amorphous GeTeSe (atomic ratio Ge:Te:Se = 40:8:52)
functional: r2SCAN+rVV10
remark: a learned potential made the glass
high-frequency dielectric constant ε_∞: 8.72
ε_s: 15.3

amorphous Hf–Sc–Al–La–O (17.5 at.% Hf, 8.4 at.% Sc, 6.9 at.% Al, 3.6 at.% La and 63.5 at.% O)
functional: r2SCAN+rVV10
remark: a learned potential made the glass
high-frequency dielectric constant ε_∞: 4.04
ε_s: 17.7

amorphous Sn–Zn–Zr–O (17.4 at.% Sn, 11.1 at.% Zn, 8.5 at.% Zr and 63 at.% O)
functional: r2SCAN+rVV10
remark: a learned potential made the glass
high-frequency dielectric constant ε_∞: 4.32
ε_s: 16.1

amorphous Hf58Si25Nb17 oxide
functional: r2SCAN+rVV10
remark: a learned potential made the glass
high-frequency dielectric constant ε_∞: 3.73
ε_s: 14.5

amorphous Ta–Ba–Ti–Ge–O (13.8 at.% Ta, 10.7 at.% Ba, 5.9 at.% Ti, 4.2 at.% Ge and 65.4 at.% O)
functional: r2SCAN+rVV10
remark: a learned potential made the glass
high-frequency dielectric constant ε_∞: 3.77
ε_s: 16.7

amorphous Si–B–O–N (22 at.% Si, 15.9 at.% B, 51 at.% O and 11.2 at.% N)
functional: r2SCAN+rVV10
remark: a learned potential made the glass
high-frequency dielectric constant ε_∞: 2.40
ε_s: 4.25

amorphous Si–Y–O–N (23.8 at.% Si, 15.2 at.% Y, 42.1 at.% O and 18.9 at.% N)
functional: r2SCAN+rVV10
remark: a learned potential made the glass
high-frequency dielectric constant ε_∞: 3.48
ε_s: 11.2

amorphous Si–Zr–O–N (30.6 at.% Si, 5.8 at.% Zr, 45.2 at.% O and 18.4 at.% N)
functional: r2SCAN+rVV10
remark: a learned potential made the glass
high-frequency dielectric constant ε_∞: 3.07
ε_s: 7.45

amorphous Hf–La–O–N (30.6 at.% Hf, 8.6 at.% La, 34 at.% O and 26.7 at.% N)
functional: r2SCAN+rVV10
remark: a learned potential made the glass
high-frequency dielectric constant ε_∞: 5.61
ε_s: 25.9

amorphous Si–Al–O–N (32.1 at.% Si, 7.5 at.% Al, 30.2 at.% O and 30.2 at.% N)
functional: r2SCAN+rVV10
remark: a learned potential made the glass
high-frequency dielectric constant ε_∞: 3.15
ε_s: 6.80

amorphous Si–Ca–O (32 at.% Si, 2 at.% Ca and 66 at.% O)
functional: r2SCAN+rVV10
remark: a learned potential made the glass
high-frequency dielectric constant ε_∞: 2.23
ε_s: 4.43

amorphous Ta2O5
functional: r2SCAN+rVV10
remark: a learned potential made the glass
high-frequency dielectric constant ε_∞: 4.37
ε_s: 23.5

amorphous Hf–Al–O (20.5 at.% Hf, 15.4 at.% Al and 64.1 at.% O)
functional: r2SCAN+rVV10
remark: a learned potential made the glass
high-frequency dielectric constant ε_∞: 3.85
ε_s: 16.8

amorphous B63Ca37 oxide
functional: r2SCAN+rVV10
remark: a learned potential made the glass
high-frequency dielectric constant ε_∞: 2.64
ε_s: 8.09

amorphous Si–B–O (20.5 at.% Si, 15.4 at.% B and 64.1 at.% O)
functional: r2SCAN+rVV10
remark: a learned potential made the glass; the cells have voids
high-frequency dielectric constant ε_∞: 2.10
ε_s: 3.57

amorphous Ta–Zr–O (22 at.% Ta, 7.7 at.% Zr and 70.3 at.% O)
functional: r2SCAN+rVV10
remark: a learned potential made the glass
high-frequency dielectric constant ε_∞: 4.48
ε_s: 21.4